crystal  case  method  remark  result
silicon and tin co-doped o-HfO2 (Pbcn), dopant contents 3.12% Si and 3.12% Sn of cation sites  fully relaxed, single Hf30SiSnO64 SQS  r2SCAN+rVV10  -  ECN(Si) 5.8; mean bond distance of Si to its bonded neighbours 1.836 Å; ECN(Hf) 5.8; mean bond distance of Hf to its bonded neighbours 2.079 Å; ECN(Sn) 5.9; mean bond distance of Sn to its bonded neighbours 2.058 Å
rock salt Al0.67Sc0.33N with Mg on 8.33% of the cation sites and Si on 8.33% of the cation sites  stress-free, one quasi-random Al24Sc16Si4Mg4N48 cell  r2SCAN+rVV10  -  ECN(Si) 5.6; mean bond distance of Si to its bonded neighbours 1.967 Å; ECN(N) 5.6; mean bond distance of N to its bonded neighbours 2.086 Å
coherent rutile TiO2/SiO2 multilayer with periodic (101) stacking  3 + 1 cation planes per period, cell relaxed to zero stress, P21/c  r2SCAN+rVV10  not checked against measurements  effective co-ordination number of silicon 5.7; maximum deviation of silicon from its ideal crystallographic position 0.00 Å; maximum deviation of oxygen from its ideal crystallographic position 0.18 Å